Calculated properties

Formula; Space group; Case; Theory; Result; expt.
EuB6 (europium hexaboride); Pm-3m; (110) surface plane, 14.6 Å film; DFT-PBEsol; WF 5.05 eV; EuB6 (Pm-3m): work function = 4.9 eV (probably apparent work function, thermionic emission)
InS (indium monosulfide); P6_3/mmc; isolated sheet, 2 layers; PBE+D3(BJ); electron effective mass m* 0.22 m_e; -